First-principles data

1. the gas-phase abstraction NiCl2 + GeH3 → NiCl + GeH3Cl: ωB97M-V//ωB97X-D3(BJ) (remark: this method missed its lab check on activation energies) relative enthalpy of the transition state at 298 K, doublet path, step 1/2, versus separated reactants -148.4 kJ mol⁻¹
2. gas-phase abstraction Ir(acac)(CO)2 + O → Ir(CH3C(O)CHC(CH2)O)(CO)2 + OH, acac: acetylacetonate: PBE0-D3(BJ)//ωB97X-D3(BJ) (remark: the same calculation in ωB97M-V missed its lab check on activation energies) enthalpy of the activated complex at 298 K relative to the separated-reactant asymptote (triplet route, elementary step 1 of 2) 0.2 kJ mol⁻¹
3. the gas-phase ligand exchange Ni(acac)2 + Al(CH3)3 → Ni(acac)(CH3) + Al(acac)(CH3)2, acac: acetylacetonate: r²SCAN-D4//ωB97X-D3(BJ) (remark: not checked against measurements; a ground state's spin is unsure) enthalpy of the activated complex at 298 K relative to the separated-reactant asymptote (triplet route, elementary step 2 of 2) -56.5 kJ mol⁻¹
4. gas-phase oxidative addition TaHCp2 + N2H4 → TaH(NH2)2Cp2: PBE0-D3(BJ)//ωB97X-D3(BJ) (remark: the same calculation in ωB97M-V missed its lab check on activation energies; strong spin-orbit coupling is left out) enthalpy of the activated complex at 298 K relative to the separated-reactant asymptote (triplet route, elementary step 2 of 2) 142.0 kJ mol⁻¹
5. exchange reaction InF₃(g) + SiCl₄(g) → InClF₂(g) + SiCl₃F(g): r²SCAN-D4//ωB97X-D3(BJ) (remark: not checked against measurements; part of the path wasn't followed, so the barrier may be higher) activation enthalpy ΔH‡ at 298 K relative to separated reactants (singlet pathway) -26.7 kJ mol⁻¹
6. insertion reaction HfF₄ + SiF₂ → Hf(SiF₃)F₃ in the gas phase: PW6B95-D3(BJ)//ωB97X-D3(BJ) (remark: the same calculation in ωB97M-V missed its lab check on activation energies; a lower saddle may exist; part of the path wasn't followed, so the barrier may be higher; a far lower saddle may exist) TS enthalpy at 298 K relative to separated reactants (singlet pathway, step 2 of 2) -6.5 kJ mol⁻¹
7. the gas-phase insertion MoHCp(CO)3 + SiF2 → Mo(SiHF2)Cp(CO)3: r²SCAN-D4//ωB97X-D3(BJ) (remark: the same calculation in ωB97M-V missed its lab check on activation energies; part of the path wasn't followed, so the barrier may be higher) activation enthalpy ΔH‡ at 298 K relative to separated reactants (singlet pathway) 69.2 kJ mol⁻¹
8. the gas-phase ligand exchange PtCl2(CO)2 + GeH4 → PtHCl(CO)2 + GeH3Cl: ωB97M-V//ωB97X-D3(BJ) (remark: not checked against measurements) TS enthalpy at 298 K relative to separated reactants (singlet pathway, step 1 of 2) 97.1 kJ mol⁻¹
9. gas-phase ligand exchange Ru(acac)2(CO)2 + Al(CH3)2Cl → Ru(acac)Cl(CO)2 + Al(acac)(CH3)2, acac: acetylacetonate: r²SCAN-D4//ωB97X-D3(BJ) (ωB97X-V for some structures) (remark: not checked against measurements) TS enthalpy at 298 K relative to separated reactants (singlet pathway, step 1 of 2) -34.8 kJ mol⁻¹
10. gas-phase ligand exchange Co(EtCp)2 + AlH3 → CoH(EtCp) + AlH2(EtCp): PBE0-D3(BJ)//ωB97X-D3(BJ) (remark: not checked against measurements) relative enthalpy of the transition state at 298 K, doublet path, step 2/2, versus separated reactants -48.0 kJ mol⁻¹
11. gas-phase ligand exchange Ru(CH2CHCH2)2(cod) + SiH3N(CH3)2 → Ru(CH2CHCH2)(N(CH3)2)(cod) + SiH3CH2CHCH2, cod: 1,5-cyclooctadiene: ωB97M-V//ωB97X-D3(BJ) (remark: not checked against measurements; part of the path wasn't followed, so the barrier may be higher) activation enthalpy ΔH‡ at 298 K relative to separated reactants (singlet pathway) 176.4 kJ mol⁻¹
12. the gas-phase protolysis Ru(C2H5)Cp(CO)2 + CH3OH → Ru(CH3O)Cp(CO)2 + C2H6: r²SCAN-D4//ωB97X-D3(BJ) (remark: the same calculation in ωB97M-V missed its lab check on activation energies; part of the path wasn't followed, so the barrier may be higher) TS enthalpy at 298 K relative to separated reactants (singlet pathway, step 2 of 2) 69.5 kJ mol⁻¹
13. vapor-phase oxidative addition (OA) step MoI₄ + N₂H₄ → Mo(NH₂)₂I₄: PW6B95-D3(BJ)//ωB97X-D3(BJ) (remark: the same calculation in ωB97M-V missed its lab check on activation energies; a lower saddle may exist) enthalpy of the activated complex at 298 K relative to the separated-reactant asymptote (triplet route, elementary step 1 of 2) -59.8 kJ mol⁻¹